Computed values

Ga2AlAs2Bi in P3m1, same cell size and shape as Ga2AlAs2Sb by r²SCAN -> Hill-averaged shear modulus GH 35.85 GPa, isotropic Young's modulus in the Voigt–Reuss–Hill (VRH) scheme 91.62 GPa, elastic tensor component C11 121.2 GPa, elastic tensor component C12 47.20 GPa, elastic tensor component C13 33.54 GPa, elastic tensor component C33 148.3 GPa
Mn2HgC in R-3m, ferromagnetic alignment by PBEsol+SOC -> average DOS within approximately ±0.4 eV of the Fermi level 0.536 states/eV per atom, maximum site-projected spin moment 2.228 Bohr magnetons, maximum absolute local orbital moment 0.010 Bohr magnetons
AgPtAu6 in I4/mmm by LDA -> average DOS within approximately ±0.2 eV of the Fermi level 0.319 states/eV per atom
Cd6S4SeTe in P3m1 by PET-OMat-S (machine-learned potential) (remark: without LO-TO splitting) -> top zone-centre optical mode 275 cm^-1